{"formula": "Pd₁.₅Fe₀.₅MnAl", "sg": "I4/mmm", "case": "substitutionally disordered alloy", "xc": "DFT-r2SCAN", "mixing energy [meV/atom]": 40.3, "interaction parameter [eV per shared site]": 0.429, "density [g/cm³]": 7.93, "volume above Vegard's law [%]": -0.9}
{"formula": "orthorhombic CdP₂", "case": "As_P defect, 4a site, fractional coordinates 0.12, 0.44, 0.35, growth limit where the defect forms most readily", "xc": "r2SCAN with HSE06 band edges", "formation energy with Fermi level at valence band top (charge +2) [eV]": 1.04, "formation energy with Fermi level at valence band top (charge 0) [eV]": 0.13}
{"formula": "Ir₂La₃NiZn₃", "sg": "P6̄2m", "case": "(112̄0)-oriented surface, terminated by 2 Zn over NiIr₂ and, on the other side, terminated by Zn over 2 La", "xc": "DFT-r2SCAN", "mean surface energy [J/m²]": 1.07, "mean tensile surface stress averaged over directions [N/m]": 0.8}
{"formula": "CdSe₄Zn₃", "sg": "Amm2", "case": "V_Zn defect, Wyckoff site 2a, x = 0, y = 0, z = 0.5", "xc": "r2SCAN+rVV10 with HSE06 band edges", "remark": "further charges may be stable", "zero phonon line (electron capture at charge -1) [eV]": 1.27, "relaxation energy (electron capture at charge -1) [eV]": 0.39, "mean phonon energy (electron capture at charge -1) [meV]": 17, "lower bound on the Huang Rhys factor (electron capture at charge -1)": 23.0, "classical barrier to nonradiative capture (electron capture at charge -1) [eV]": 0.51, "emission peak if radiative (electron capture at charge -1) [eV]": 0.89}
{"formula": "Y2Ru3Ir", "sg": "P63/mmc", "case": "(10-11) surface, ending in YRu over Y", "xc": "DFT-r2SCAN", "work function [eV]": 3.0}
{"formula": "Ag₀.₅Li₀.₅TaO₃", "sg": "R3c", "case": "substitutionally disordered alloy", "xc": "DFT-r2SCAN", "energy of formation [eV/atom]": -2.6}
{"formula": "CrB-type SiY", "case": "(110)-oriented surface, terminated by Y over Si", "xc": "DFT-r2SCAN", "work function [eV]": 2.5}
{"formula": "NiSc", "sg": "Pm3̄m", "case": "(111)-oriented surface, terminated by Sc over Ni and, on the other side, terminated by Ni over Sc", "xc": "DFT-r2SCAN", "mean surface energy [J/m²]": 1.69, "mean tensile surface stress averaged over directions [N/m]": 1.8}
{"formula": "K3AuO", "sg": "Pm-3m", "case": "(100) surface, ending in KAu over K2O, from the bulk band edges", "xc": "r2SCAN+rVV10", "ionization energy [eV]": 2.9}
{"formula": "Ge₂N₆Sr₅", "sg": "C2/c", "case": "C_N defect, Wyckoff site 8f, x = 0.22, y = 0.07, z = 0.44, chemical potentials fixed by the decomposition phases", "xc": "r2SCAN with HSE06 band edges", "formation energy with Fermi level in mid gap [eV]": 3.88}
{"formula": "BaIn₂O₁₄P₄", "sg": "C2/c", "case": "V_Ba⁰ defect, Ba-rich", "xc": "DFT-r2SCAN", "defect formation energy [eV]": 11.7}
{"formula": "Ni2B", "sg": "I4/mcm", "case": "neutral B vacancy, B-rich", "xc": "DFT-r2SCAN", "defect formation energy [eV]": 1.4}
{"formula": "La₆MnS₁₄Sn₂", "sg": "P3", "case": "(101̄0)-oriented surface, terminated by S over S, La, SnS, S, La and S, from the bulk band edges", "xc": "DFT-r2SCAN", "electron affinity [eV]": 3.6}
{"formula": "Ho2ReC2", "sg": "Pnma", "case": "neutral Ho vacancy, site 4c at 0.03 0.25 0.22, Ho-rich", "xc": "DFT-r2SCAN", "unrelaxed formation energy [eV]": 5.16, "change of net moment without 4f moments [μB]": 0.0}
{"formula": "GaInO₄Zn", "sg": "P2/m", "case": "Sn_Ga-V_In complex, alloy in an ordered configuration", "xc": "DFT-HSE06", "remark": "Sn_Ga–v_In(+2) can rearrange into a lower defect; the host may rearrange around Sn_Ga–v_In(+2); a lower state of Sn_Ga–v_In(+2) may be missing; Sn_Ga–v_In can rearrange into a lower defect; the host may rearrange around v_In(0)", "binding energy (positive if they attract) (Fermi level at the valence band's top) [eV]": 0.79}
{"formula": "BaO₈P₂Zn₂", "sg": "P2₁/c", "case": "V_Ba defect, growth conditions giving the lowest defect formation energy", "xc": "r2SCAN with HSE06 band edges", "remark": "further charges may be stable", "formation energy with Fermi level at valence band top (charge +2) [eV]": 4.26, "formation energy with Fermi level at valence band top (charge -1) [eV]": 4.70, "formation energy with Fermi level at valence band top (charge -2) [eV]": 6.99}
{"formula": "ZnTe", "sg": "F-43m", "case": "P on Te's site next to interstitial H", "xc": "DFT-r2SCAN", "transition level above valence band (0/-2) [eV]": 1.58}
{"formula": "Sc3MgO", "sg": "Pm-3m", "case": "Mg and Sc on each other's sites, charge: 0", "xc": "DFT-r2SCAN", "energy to exchange two nearby atoms [eV]": 1.83}
{"formula": "tetragonal MoSi₂", "case": "isolated P solute atom", "xc": "DFT-r2SCAN", "remark": "it replaces Si; with a chemical potential of -0.55 eV for the replaced atom", "heat of solution from its element [eV]": -0.22}
{"formula": "PX-phase O₃PbTi", "case": "Tl_Pb defect", "xc": "DFT-HSE06", "transition level above valence band (+1/-1) [eV]": 1.18, "transition level below conduction band (+1/-1) [eV]": 2.34}
{"formula": "Ag2BeGeS4", "sg": "I-4", "case": "(001) surface, ending in half a plane of AgBe over 2 S, from the bulk band edges", "xc": "DFT-r2SCAN", "electron affinity [eV]": 4.5}
{"formula": "B3 BeTe", "case": "(100)-oriented surface, terminated by a half layer of Be over Te, from the bulk band edges", "xc": "DFT-r2SCAN", "electron affinity [eV]": 2.8}
{"formula": "GdCr₀.₇₅Ti₀.₂₅O₃", "sg": "Pnma", "case": "substitutionally disordered alloy", "xc": "r2SCAN+U", "energy of formation [eV/atom]": -3.3}
{"formula": "CdMg₂S₃", "sg": "Fdd2", "case": "Li_Cd defect", "xc": "r2SCAN with HSE06 band edges", "transition level above valence band (0/-1) [eV]": 1.04, "transition level below conduction band (0/-1) [eV]": 2.53}